DFT results

Formula; System; Method; Remark; Gibbs free energy of association of the separated reactants into the reactant complex at 25 °C [kJ mol⁻¹]; TS1 Gibbs energy minus the sum of the isolated reactant Gibbs energies (In-F formation, In-O scission, T = 25 °C) [kJ mol⁻¹]; Gibbs free energy of the intermediate (bond intact, new non-water ligand on the metal) relative to the separated reactants at 25 °C [kJ mol⁻¹]; Free energy of the second transition state (In–N bond breaking and hydrogen transfer) with respect to the isolated reactants at 25 °C [kJ mol⁻¹]; Product-complex free energy at 25 °C, referenced to the free reactants [kJ mol⁻¹]
aqueous In-N scission with HF as the etching species (In(OH)F(H2O)-NHIn(OH)2(H2O) cluster for InN); pathway with the entering group first bound to the metal, at 1 M etchant with 3 more explicit waters; r²SCAN-D4/SMD//B3LYP-D4; "this method missed its lab check; includes the metal's uptake of water; the metal may hold too few waters; forms with a further bridge, which can be much lower, were left out"; -66.9; -31.0; -73.5; -21.2; -78.2